Computed values

When the Ga_Al–V_N center in wurtzite aluminum nitride [P63mc, No. 186] (charge -2, spin 1/2, about Cs symmetry, nucleus: Al with 4 N at 1.88 to 1.91 Å, 3.32 Å from the atom with the most spin, mean of 2 alike) is calculated with DD-PBE0 on HSE06 geometries, the quadrupole coupling eQVzz/h of ²⁷Al is -3.08 MHz and the net spin on the atom (in its Voronoi cell) is 0.006 electrons.